First-principles data

Rh3VAs4 [Pm] / GGA-PBEsol / energy of formation -0.50 eV per atom
Cd2NF [I41/amd] / LDA (remark: doubtful: it includes the strain energy of another functional's geometry) / energy of formation -0.62 eV per atom
Zr3Fe2Cu [P4/mmm] / TM (remark: doubtful: it includes the strain energy of another functional's geometry) / energy of formation -0.15 eV per atom
BiSbSe3 [C2/m] / r²SCAN+D3(BJ) / energy of formation -0.32 eV per atom
CaLaSe2 [P4/mmm] / r²SCAN+SOC / energy of formation -2.24 eV per atom
Cd3Sn3Se4Te2 [C2/m] / r²SCAN / energy of formation -0.42 eV per atom
Mg3ZnSTeSe2 [Amm2] / GGA-PBEsol / energy of formation -0.94 eV per atom
RbTaI6 [C2/m] / rev-vdW-DF2 / energy of formation -1.02 eV per atom
Zr3WSe6 [R-3] / revTPSS (remark: doubtful: it includes the strain energy of another functional's geometry) / energy of formation -1.07 eV per atom
SrCaPt6Al4 [P6/mmm] / PET-MAD-S 1.6 (machine-learned potential) / energy of formation -1.11 eV per atom
Au6CdAs [Pmm2] / r²SCAN / energy of formation 0.02 eV per atom
NiPdSe2 [Pnnm] / GGA-PBEsol / energy of formation -0.27 eV per atom
HfZrSeTe5 [Pm] / LDA (remark: doubtful: it includes the strain energy of another functional's geometry) / energy of formation -0.73 eV per atom
ZrPt2S2Se4 [P3m1] / rev-vdW-DF2 / energy of formation -0.77 eV per atom
Ir3WO8 [Immm] / LDA (remark: doubtful: it includes the strain energy of another functional's geometry) / energy of formation -1.54 eV per atom
KAuCdSe2 [P2/c] / PET-MAD-S 1.6 (machine-learned potential) / energy of formation -0.82 eV per atom